Computed values

## Ba2 Cu2 La1 Nb1 O8 (I4/mcm)
r²SCAN results
mean electron effective mass: 0.97 m_e

## K5 O6 Tc1 (C2/m)
r²SCAN results
mean electron effective mass: 2.60 m_e

## ordered TlSr₀.₅Ca₀.₅Cl₃ (R3)
r2SCAN+rVV10 results
mean electron effective mass: 0.97 m_e

## C₆H₈Mn₃O₁₀P₂ (P2₁/c)
r2SCAN+rVV10 results
mean electron effective mass: 2.00 m_e

## Ac1 Co1 O6 Rh1 (P312)
r2SCAN+U results
mean electron effective mass: 5.00 m_e

## HfO2 (P21212)
r²SCAN results
mean electron effective mass: 0.86 m_e

## SrBr2·2H2O (C2/c)
r²SCAN results
mean electron effective mass: 0.36 m_e

## As1 Ba1 Bi1 O6 (P312)
r²SCAN results
mean electron effective mass: 0.55 m_e

## Cl3 Pr1 Sm1 (C2/m)
r2SCAN+rVV10 results
mean electron effective mass: 1.80 m_e

## Mg2Sc3TiS8 (R-3m)
r²SCAN results
mean electron effective mass: 0.78 m_e

## AgHgAlF6 (P-31c)
r²SCAN results
mean electron effective mass: 0.59 m_e

## RbZrCl5 (C2/c)
r2SCAN+rVV10 results
mean electron effective mass: 1.70 m_e

## Np1 Rb1 Te3 Zn1 (Cmcm)
r2SCAN+rVV10 results
mean electron effective mass: 0.42 m_e

## Hf3 K2 Mn1 S8 (R3m)
r2SCAN+rVV10 results
mean electron effective mass: 0.96 m_e

## Fe1 La3 S7 Si1 (P6₃)
r²SCAN results
mean electron effective mass: 0.94 m_e

## Lu6 O12 W1 (R3̄)
r²SCAN results
mean electron effective mass: 6.20 m_e